Computed values

DFT-r2SCAN run on Pd₁₂In₃Ge (P4/mmm) finished: reflectance (450 nm) = 62 %, reflectance (550 nm) = 66 %, reflectance (633 nm) = 68 %, reflectance (650 nm) = 67 %
DFT-r2SCAN run on AgSnNb₂S₄ (P3̄m1) finished: reflectance (450 nm) = 37 %, reflectance (550 nm) = 32 %, reflectance (633 nm) = 40 %, reflectance (650 nm) = 41 %
DFT-r2SCAN run on SrZnGa2Sn (Imm2) finished: reflectance (450 nm) = 61 %, reflectance (550 nm) = 55 %, reflectance (633 nm) = 58 %, reflectance (650 nm) = 58 %
DFT-r2SCAN run on Cu₂ZnIn (P4/mmm) finished: reflectance (450 nm) = 74 %, reflectance (550 nm) = 71 %, reflectance (633 nm) = 70 %, reflectance (650 nm) = 70 %
DFT-r2SCAN run on YRh₂Sn (Fm3̄m) finished: reflectance (450 nm) = 45 %, reflectance (550 nm) = 39 %, reflectance (633 nm) = 46 %, reflectance (650 nm) = 48 %
r2SCAN+rVV10 run on CaInAs (P4/nmm) finished: reflectance (450 nm) = 33 %, reflectance (550 nm) = 37 %, reflectance (633 nm) = 37 %, reflectance (650 nm) = 36 %
DFT-r2SCAN run on Ca2Au2Sn (C2/c) finished: reflectance (450 nm) = 56 %, reflectance (550 nm) = 62 %, reflectance (633 nm) = 61 %, reflectance (650 nm) = 61 %
DFT-r2SCAN run on La₂Rh₅Zn₁₂ (R3̄m) finished: reflectance (450 nm) = 56 %, reflectance (550 nm) = 54 %, reflectance (633 nm) = 59 %, reflectance (650 nm) = 60 %
DFT-r2SCAN run on RhZnIn (Cmcm) finished: reflectance (450 nm) = 37 %, reflectance (550 nm) = 37 %, reflectance (633 nm) = 52 %, reflectance (650 nm) = 54 %
DFT-r2SCAN run on Nb₄ZnInC₂ (P6̄m2) finished: reflectance (450 nm) = 51 %, reflectance (550 nm) = 45 %, reflectance (633 nm) = 46 %, reflectance (650 nm) = 46 %
DFT-r2SCAN run on Y2Pt3 (C2/m) finished: reflectance (450 nm) = 49 %, reflectance (550 nm) = 51 %, reflectance (633 nm) = 50 %, reflectance (650 nm) = 50 %
DFT-r2SCAN run on Hf4NbIn3 (P4/mmm) finished: reflectance (450 nm) = 52 %, reflectance (550 nm) = 53 %, reflectance (633 nm) = 56 %, reflectance (650 nm) = 57 %